dissociative electron ionisation of isolated CF3CH2OCF2CHF2 (products: CHF2CF2OCH2, CF3⁺, 2 e⁻) (parent molecule: 1,1,2,2-tetrafluoroethyl 2,2,2-trifluoroethyl ether) was studied in B2GP-PLYP-D3(BJ)//ωB97X-D3(BJ) (remark: this method's mean absolute error is over its lab check's limit), where its thermochemical threshold at 0 K equals 13.04 eV.
dissociative electron capture by gaseous CFCl to give CF⁻ and atomic chlorine was studied in PBE0-D3(BJ)//ωB97X-D3(BJ) (remark: not checked against measurements), where its thermochemical threshold at 0 K equals 2.88 eV.
the gas-phase ion-pair formation e⁻ + SiCl2(SH) → SiCl2⁺ + SH⁻ + e⁻ was studied in ωB97M-V//ωB97X-D3(BJ) (remark: not checked against measurements), where its thermochemical threshold at 0 K equals 9.23 eV.
electron-impact ion-pair formation from gas-phase ZrCl3(NCO) yielding ZrCl3⁺ and NCO⁻ was studied in B2GP-PLYP-D3(BJ)//ωB97X-D3(BJ) (remark: not checked against measurements), where its thermochemical threshold at 0 K equals 9.44 eV.
the gas-phase dissociative electron attachment e⁻ + Ta(NEtMe)2 → Ta(NEtMe)⁻ + NEtMe was studied in ωB97M-V//ωB97X-D3(BJ) (remark: not checked against measurements), where its thermochemical threshold at 0 K equals 3.75 eV.
the electron-induced loss of a singly charged chlorine cation from gas-phase COCl2 leaving neutral ClCO and 2 free electrons was studied in ωB97M-V//ωB97X-D3(BJ) (remark: not checked against measurements), where its thermochemical threshold at 0 K equals 16.28 eV.
Within PBE0-D3(BJ)//ωB97X-D3(BJ), the gas-phase dissociative ionization e⁻ + RuFCl3 → RuCl3⁺ + F + 2 e⁻ (remark: not checked against measurements; a ground state's spin is unsure) is found to have a thermochemical threshold at 0 K of 12.61 eV.
Within r2SCAN-D4//ωB97X-D3(BJ), electron-impact ion-pair formation from gas-phase CrO2(OH) yielding CrO2⁺ and OH⁻ (remark: not checked against measurements; the double hybrid and the other functionals disagree) is found to have a thermochemical threshold at 0 K of 12.27 eV.
dissociative electron attachment to gas-phase AsClBr yielding Br⁻ and AsCl was studied in B2GP-PLYP-D3(BJ)//ωB97X-D3(BJ) (remark: not checked against measurements), where its thermochemical threshold at 0 K equals -0.65 eV.
Within PBE0-D3(BJ)//ωB97X-D3(BJ), the GaH⁻ + NH2 channel of dissociative attachment to GaH(NH2) in the gas phase (remark: not checked against measurements) is found to have a thermochemical threshold at 0 K of 1.99 eV.
Within CCSD(T)//ωB97X-D3(BJ), the gas-phase ion-pair formation e⁻ + CrCp → Cr⁺ + Cp⁻ + e⁻ (remark: not checked against measurements) is found to have a thermochemical threshold at 0 K of 7.60 eV.
Within PBE0-D3(BJ)//ωB97X-D3(BJ), the gas-phase ion-pair formation e⁻ + c-C4H7F → C4H7⁺ (SMILES [CH]1CCC1) + F⁻ + e⁻ (parent molecule: fluorocyclobutane) (remark: not checked against measurements) is found to have a thermochemical threshold at 0 K of 8.58 eV.
the gas-phase dissociative ionization e⁻ + Ti(MeCp)Cl3 → Ti(MeCp)Cl2 + Cl⁺ + 2 e⁻ was studied in B2GP-PLYP-D3(BJ)//ωB97X-D3(BJ) (remark: not checked against measurements), where its thermochemical threshold at 0 K equals 16.78 eV.
Within ωB97M-V//ωB97X-D3(BJ), the gas-phase dissociative electron attachment e⁻ + BBr3(NCMe) → BBr2(NCMe)⁻ + Br (NCMe: acetonitrile) (remark: not checked against measurements) is found to have a thermochemical threshold at 0 K of 1.15 eV.
the gas-phase dissociative ionization e⁻ + CF3CH=CHCF3 → CF3CHCH⁺ + CF3 + 2 e⁻ (parent molecule: (E)-1,1,1,4,4,4-hexafluoro-2-butene) was studied in ωB97M-V//ωB97X-D3(BJ), where its thermochemical threshold at 0 K equals 13.85 eV.
the gas-phase ion-pair formation e⁻ + SiH(NHtBu)2 → SiH(NHtBu)⁻ + NHtBu⁺ (rearranged) + e⁻ was studied in ωB97M-V//ωB97X-D3(BJ) (remark: not checked against measurements), where its thermochemical threshold at 0 K equals 7.36 eV.
the gas-phase dissociative ionization e⁻ + Co(allyl)(CO)3 → Co(CO)3 + allyl⁺ + 2 e⁻ was studied in PBE0-D3(BJ)//ωB97X-D3(BJ) (remark: not checked against measurements; the double hybrid and the other functionals disagree), where its thermochemical threshold at 0 K equals 10.25 eV.
the gas-phase dissociative electron attachment e⁻ + GaEt → Ga⁻ + C2H5 was studied in r2SCAN-D4//ωB97X-D3(BJ) (remark: not checked against measurements; an atom's spin-orbit lowering may be too small), where its thermochemical threshold at 0 K equals 1.79 eV.
Within r2SCAN-D4//ωB97X-D3(BJ), the gas-phase dissociative ionization e⁻ + Zr(NMe2)(OH) → Zr(OH)⁺ + NMe2 + 2 e⁻ (remark: not checked against measurements; a ground state's spin is unsure) is found to have a thermochemical threshold at 0 K of 9.73 eV.
the gas-phase ion-pair formation e⁻ + ScCl3(NCMe) → ScCl3⁻ + MeCN⁺ + e⁻ (NCMe: acetonitrile) was studied in PBE0-D3(BJ)//ωB97X-D3(BJ) (remark: not checked against measurements), where its thermochemical threshold at 0 K equals 11.30 eV.
Within B2GP-PLYP-D3(BJ)//ωB97X-D3(BJ), the gas-phase ion-pair formation e⁻ + Mo(MeCp)(CO)2 → Mo(MeCp)(CO)⁻ + CO⁺ + e⁻ (remark: not checked against measurements; a ground state's spin is unsure; spin-contaminated; an electronic state is unsure) is found to have a thermochemical threshold at 0 K of 15.59 eV.
the gas-phase dissociative ionization e⁻ + AlH2(NEt2) → AlH2⁺ + NEt2 + 2 e⁻ was studied in ωB97M-V//ωB97X-D3(BJ) (remark: not checked against measurements), where its thermochemical threshold at 0 K equals 11.02 eV.
the gas-phase ion-pair formation e⁻ + AlH(OEt) → AlH⁻ + OEt⁺ (rearranged) + e⁻ was studied in ωB97M-V//ωB97X-D3(BJ) (remark: not checked against measurements), where its thermochemical threshold at 0 K equals 9.44 eV.
Within PBE0-D3(BJ)//ωB97X-D3(BJ), the gas-phase dissociative ionization e⁻ + PtF5 → PtF4⁺ + F + 2 e⁻ (remark: not checked against measurements) is found to have a thermochemical threshold at 0 K of 13.74 eV.
Within r2SCAN-D4//ωB97X-D3(BJ), the gas-phase dissociative electron attachment e⁻ + Sn(nBu)Cl3 → Sn(nBu)Cl2⁻ + Cl (remark: not checked against measurements) is found to have a thermochemical threshold at 0 K of 0.73 eV.
the gas-phase ion-pair formation e⁻ + nPr → C2H4⁺ + CH3⁻ + e⁻ (parent molecule: propyl radical) was studied in B2GP-PLYP-D3(BJ)//ωB97X-D3(BJ) (remark: not checked against measurements), where its thermochemical threshold at 0 K equals 11.30 eV.
the gas-phase dissociative ionization e⁻ + MoO2Cl2(OMe2) → MoO2Cl2 + Me2O⁺ + 2 e⁻ was studied in r2SCAN-D4//ωB97X-D3(BJ) (remark: not checked against measurements), where its thermochemical threshold at 0 K equals 9.90 eV.
Within PBE0-D3(BJ)//ωB97X-D3(BJ), the gas-phase dissociative ionization e⁻ + BMeF → BMe + F⁺ + 2 e⁻ (remark: not checked against measurements) is found to have a thermochemical threshold at 0 K of 23.58 eV.
the gas-phase dissociative ionization e⁻ + Ru(allyl)Br(CO)3 → RuBr(CO)3⁺ + allyl + 2 e⁻ was studied in B2GP-PLYP-D3(BJ)//ωB97X-D3(BJ) (remark: not checked against measurements), where its thermochemical threshold at 0 K equals 10.84 eV.
the gas-phase dissociative ionization e⁻ + GaMe(NiPr2) → Ga(NiPr2)⁺ + CH3 + 2 e⁻ was studied in B2GP-PLYP-D3(BJ)//ωB97X-D3(BJ) (remark: not checked against measurements), where its thermochemical threshold at 0 K equals 8.13 eV.
the gas-phase ion-pair formation e⁻ + HfCpH → HfCp⁺ + H⁻ + e⁻ was studied in B2GP-PLYP-D3(BJ)//ωB97X-D3(BJ) (remark: not checked against measurements; a ground state's spin is unsure; a structure keeps a stray imaginary mode), where its thermochemical threshold at 0 K equals 8.45 eV.
Within PBE0-D3(BJ)//ωB97X-D3(BJ), the gas-phase dissociative ionization e⁻ + HfCp(OMe) → HfCp⁺ + OCH3 + 2 e⁻ (remark: not checked against measurements; a ground state's spin is unsure) is found to have a thermochemical threshold at 0 K of 11.01 eV.